Computed values

Crystal, Space group, System, Theory, Remark, Result
cubic gallium antimonide (GaSb), F4̄3m, "boron on the gallium sublattice at the Sb-core 90° Shockley partial dislocation, Burgers vector 1/6⟨112⟩, line along ⟨110⟩, glide plane (111), core structure: glide set, with the double-period reconstruction, one defect per 17.3 Å of line", DFT (r2SCAN), not checked against measurements, Fermi level above the bulk VBM at which the defect at the core changes between charge states 0 and -2 0.19 eV
cubic gallium(III) arsenide (GaAs), F4̄3m, "Ni interstitial at the Ga-core 90° Shockley partial dislocation, Burgers vector 1/6⟨112⟩, line along ⟨110⟩, glide plane (111), core structure: glide set, with the double-period reconstruction, one defect per 16.0 Å of line", HSE06 on r²SCAN geometries, "not checked against measurements; includes the potential of a charged line, which depends on the cell", Fermi level above the bulk VBM at which the defect at the core changes between charge states +2 and +1 0.51 eV
cubic zinc sulphide (ZnS), F4̄3m, "sulfur on the zinc site at the undissociated screw dislocation, Burgers vector 1/2⟨110⟩, line along ⟨110⟩, core structure: shuffle set, in the middle of a six-membered ring, one defect per 15.2 Å of line", HSE06 on r²SCAN geometries, not checked against measurements, Fermi level above the bulk VBM at which the defect in the bulk changes between charge states +1 and 0 0.70 eV; Fermi level above the bulk VBM at which the defect in the bulk changes between charge states 0 and -1 1.96 eV; Fermi level above the bulk VBM at which the defect in the bulk changes between charge states -1 and -2 2.26 eV
hexagonal silicon carbide (SiC), P6₃mc, "Sc_Si at the Si core of the basal-plane 90° Shockley partial dislocation, 4H polytype, Burgers vector 1/3⟨1-100⟩, line along ⟨11-20⟩, glide plane (0001), core structure: glide set, with the single-period reconstruction, one defect per 12.3 Å of line", DFT (r2SCAN), not checked against measurements, Fermi level above the bulk VBM at which the defect at the core changes between charge states +1 and 0 1.02 eV; Fermi level above the bulk VBM at which the defect at the core changes between charge states 0 and -1 1.38 eV; Fermi level above the bulk VBM at which the defect in the bulk changes between charge states 0 and -1 0.23 eV
cubic indium(III) phosphide (InP), F4̄3m, "substitutional In on the P site at the P-core 30° Shockley partial, Burgers vector 1/6⟨112⟩, line along ⟨110⟩, glide plane (111), core structure: glide set, with its core atoms paired along the line, one defect per 16.7 Å of line", DFT (r2SCAN), not checked against measurements, Fermi level above the bulk VBM at which the defect at the core changes between charge states 0 and -1 0.79 eV; Fermi level above the bulk VBM at which the defect in the bulk changes between charge states +1 and 0 0.49 eV; Fermi level above the bulk VBM at which the defect in the bulk changes between charge states 0 and -1 0.75 eV